First-principles data

## Rh3Se8 (R-3)
r²SCAN+rVV10 results
density: 7.28 g/cc
signed distance to the hull of all other phases (positive above): -45 meV/atom
E_coh: 4.03 eV per atom
DOS at the Fermi level: 0.29 per eV per atom

## Bi2Se2S (R-3m)
r²SCAN+D4 results
density: 7.13 g/cc
signed distance to the hull of all other phases (positive above): -2 meV/atom

## Mg2GaPN4 (Pc)
r²SCAN results
density: 3.88 g/cc
signed distance to the hull of all other phases (positive above): -4 meV/atom
E_coh: 4.61 eV per atom

## ZnIn2SnO6 (zinc indium tin oxide) (Ibca)
r²SCAN results
density: 6.84 g/cc
signed distance to the hull of all other phases (positive above): 30 meV/atom
E_coh: 4.44 eV per atom